Calculated properties

* monoclinic MgGaSiN3 (#9), +2% (001) biaxial strain: WC calculated minimum direct energy gap 3.375 eV
* cubic Ag3TlZrS4 (#215), -0.5% (001) biaxial strain: DD-PBE0 calculated minimum direct energy gap 3.659 eV
* Ca3MgMo4O16 (C2), +1.5% shear strain between [001] and [010]: HSE06 calculated minimum direct energy gap 4.261 eV
* monoclinic PbSnCdSe3 (#11): PBE0 calculated minimum direct energy gap 1.916 eV
* YNbSe4 (I41/a): GW (G0W0 from r2SCAN) calculated minimum direct energy gap 1.291 eV
* rhombohedral Bi3SbTe6 (#166), under 4 GPa: PBE0-1/3 calculated minimum direct energy gap 1.266 eV
* HfZrO4 (I41/a): PBE0@PBE calculated minimum direct energy gap 7.035 eV
* orthorhombic ordered Al0.625Ga0.375N (#21), ε_[100] = +0.75%, uniaxial: HSE06 calculated minimum direct energy gap 3.799 eV, strain energy 0.684 meV/atom, uniaxial stress σ (positive in tension) 3.670 GPa
* ScInGa2O6 (Imm2): r2SCANh calculated minimum direct energy gap 4.017 eV
* trigonal In2TiF6 (#164), uniaxial [1-100] strain of +2.4%, laterally clamped: WC calculated minimum direct energy gap 2.820 eV
* GaInAl2N4 (C2/m), +1.5% uniaxial strain along [001], other dimensions held: HSE06 calculated minimum direct energy gap 3.495 eV, strain energy 2.736 meV/atom, uniaxial stress σ (positive in tension) 6.044 GPa
* trigonal CsPbInCl6 (#149), +0.75% (0001) biaxial strain: r²SCAN calculated minimum direct energy gap 4.138 eV
* thiourea (CH4N2S) (Pnma), at 6 GPa: HSE06+D3 calculated minimum direct energy gap 4.213 eV
* triclinic C16H8N2 (#2), under 1 GPa: DD-PBE0 calculated minimum direct energy gap 2.990 eV
* rhombohedral ordered Sr0.8Ca0.2Te (#166), using the Ba4CaTe5 cell parameters: B1WC calculated minimum direct energy gap 2.983 eV
* monoclinic KC2N2I (#12), ε_[010] = +2%, uniaxial: HSE06 calculated minimum direct energy gap 6.125 eV